Calculated properties

Calculations on Sc3Pd2Ga4 [P-6] with PET-OMAD-S (machine-learned potential) (remark: without LO-TO splitting) yield a highest Γ-point phonon frequency of 270 cm-1.
Calculations on tetrataenite (FeNi) with DFT-PBEsol (remark: without LO-TO splitting) yield a highest Γ-point phonon frequency of 302 cm-1.
With rVV10, we obtain for trigonal S7TeTiW3 [P3m1, trigonal] (remark: without LO-TO splitting) a highest Γ-point phonon frequency of 403 cm-1.
Calculations on TaNbAs2 [Imm2] (-2.4% biaxial strain in the (001) plane) with DFT-PBEsol (remark: without LO-TO splitting) yield a highest Γ-point phonon frequency of 291 cm-1.
With DFT-PBEsol, we obtain for tetragonal GaIrNiPt [P4/nmm, tetragonal] (remark: without LO-TO splitting) a highest Γ-point phonon frequency of 248 cm-1.
Calculations on YZrSbO6 [P312] with SevenNet-l3i5 (machine-learned potential) (remark: without LO-TO splitting) yield a highest Γ-point phonon frequency of 622 cm-1.
With SevenNet-0 (machine-learned potential), we obtain for cubic AgAs4BC4 [P-43m, cubic] (remark: without LO-TO splitting) a highest Γ-point phonon frequency of 1531 cm-1.
With DFT-r2SCAN, we obtain for tetragonal HfRh [P4/mmm, tetragonal] (remark: without LO-TO splitting) a highest Γ-point phonon frequency of 145 cm-1.
With DFT-PBEsol, we obtain for ScCdGa [P-6m2] (remark: without LO-TO splitting) a highest Γ-point phonon frequency of 208 cm-1.
Calculations on tetragonal Ag5Cu4 [I4/mmm, tetragonal] with SevenNet-0 (machine-learned potential) (remark: without LO-TO splitting) yield a highest Γ-point phonon frequency of 184 cm-1.
With PET-OMat-S (machine-learned potential), we obtain for orthorhombic MnRuSc4 [Pmmn, orthorhombic] (remark: without LO-TO splitting) a highest Γ-point phonon frequency of 263 cm-1.
Calculations on orthorhombic HfIrSi [Pnma, orthorhombic] with MACE-MPA-0 (machine-learned potential) (remark: without LO-TO splitting) yield a highest Γ-point phonon frequency of 359 cm-1.
With HSE03, we obtain for tetragonal LaPdSr3 [I4mm, tetragonal] (remark: without LO-TO splitting) a highest Γ-point phonon frequency of 141 cm-1.
Calculations on HfWSe4 [P2/m] with rVV10 (remark: without LO-TO splitting) yield a highest Γ-point phonon frequency of 234 cm-1.
With SevenNet-0 (machine-learned potential), we obtain for rhombohedral BaGaMnPd [R3m, rhombohedral] (remark: without LO-TO splitting) a highest Γ-point phonon frequency of 204 cm-1.
With PET-OMat-S (machine-learned potential), we obtain for Mg3La3Pt2Li [P-62m] (remark: without LO-TO splitting) a highest Γ-point phonon frequency of 374 cm-1.
With DFT-r2SCAN, we obtain for trigonal Al2GaP3 [P3m1, trigonal] (+1.6% uniaxial deformation along [0001]) (remark: without LO-TO splitting) a highest Γ-point phonon frequency of 443 cm-1.
With MACE-MPA-0 (machine-learned potential), we obtain for Cu3Ni3Cd2 [Pmmm] (remark: without LO-TO splitting) a highest Γ-point phonon frequency of 218 cm-1.
Calculations on cubic AgCuSnY [F-43m, cubic] with DFT-PBEsol (remark: without LO-TO splitting) yield a highest Γ-point phonon frequency of 169 cm-1.
Calculations on monoclinic C10H16N2O3Se4 [C2/c, monoclinic] (lattice fixed to that of C10H16N2O3S4) with HSE06+D3(BJ) (remark: without LO-TO splitting) yield a highest Γ-point phonon frequency of 3349 cm-1.
With PET-OMat-S (machine-learned potential), we obtain for orthorhombic BaN3Ru [Pmc21, orthorhombic] (remark: without LO-TO splitting) a highest Γ-point phonon frequency of 1874 cm-1.
Calculations on Hf3Pt2PdAl3 [P-62m] with SevenNet-l3i5 (machine-learned potential) (remark: without LO-TO splitting) yield a highest Γ-point phonon frequency of 270 cm-1.
With DFT-r2SCAN, we obtain for Fe3CoPd2 [C2/m] (remark: without LO-TO splitting) a highest Γ-point phonon frequency of 257 cm-1.
Calculations on Sc2AsSb [P63/mmc] with DFT-PBEsol (remark: without LO-TO splitting) yield a highest Γ-point phonon frequency of 268 cm-1.
With r2SCAN+D3(BJ), we obtain for bromoform (CHBr3) [P63, hexagonal] (at 3 GPa) (remark: without LO-TO splitting) a highest Γ-point phonon frequency of 3172 cm-1.
With r2SCAN+D4, we obtain for C4Br2F6Te [C2/c] (remark: without LO-TO splitting) a highest Γ-point phonon frequency of 1771 cm-1.
With PET-OMAD-S (machine-learned potential), we obtain for GeSi8C3 [P3m1] (remark: without LO-TO splitting) a highest Γ-point phonon frequency of 730 cm-1.
With DFT-PBEsol, we obtain for tetragonal MgPb4SeTe4 [I4/mmm, tetragonal] (remark: without LO-TO splitting) a highest Γ-point phonon frequency of 257 cm-1.
With DFT-HSE06, we obtain for tetragonal MgRh2Ta [P4/mmm, tetragonal] (remark: doubtful: it relaxed to a cell whose proportions differ from the given one's by over 8%; without LO-TO splitting) a highest Γ-point phonon frequency of 320 cm-1.
With MACE-MPA-0 (machine-learned potential), we obtain for monoclinic Ag3BaO6Pb2 [C2/m, monoclinic] (remark: without LO-TO splitting) a highest Γ-point phonon frequency of 443 cm-1.
With MACE-MPA-0 (machine-learned potential), we obtain for rhombohedral As2Ga6InP5 [R3m, rhombohedral] (remark: without LO-TO splitting) a highest Γ-point phonon frequency of 354 cm-1.
Calculations on TiCoCu [I4mm] with MACE-MPA-0 (machine-learned potential) (remark: without LO-TO splitting) yield a highest Γ-point phonon frequency of 270 cm-1.